Computed values

rigid-ion Morse (force field) run on BaO₆SnSrTi (F4̄3m, cubic) (remark: doubtful: the cell and its end members may not have kept one structure) finished: mixing enthalpy with respect to Fm3̄m Ba₂SnTiO₆ and Fm3̄m Sr₂SnTiO₆ = 4.221 meV per atom